DFT results

free-standing (010) slab of polar orthorhombic (Pca21) ZrO₂ with 6 cation layers, polar axis c, 2×1 cell, bare, doped with 2 Gd for Zr and 1 O vacancy per 54 Å² cell, dopants in the outermost cation layer / one-shot HSE06 on r2SCAN+rVV10 orbitals and geometries (remark: not checked against measurements; the k-mesh can miss a band edge; 4f levels left out) / ionization energy of the surface near the dopants 7.12 eV / ionization energy at the surface far from the dopants 8.76 eV / E_vac − E_CBM at the surface near the dopants 2.28 eV / electron affinity (EA) at the face farther from the dopants 3.91 eV / calculated band-gap energy (counting any surface states) 4.85 eV
amorphous In-Ga oxide (In:Ga = 1:2), O atom (neighbours Ga at 1.93 Å (which has 5 O), Ga at 2.04 Å (5 O), In at 2.28 Å (6 O), In at 2.32 Å (6 O)), defect-free, quenched sample 4 / r2SCAN ΔSCF (remark: not checked against measurements; a learned potential made the glass) / ΔE_B(O 1s) with respect to the pristine-film O average 0.38 eV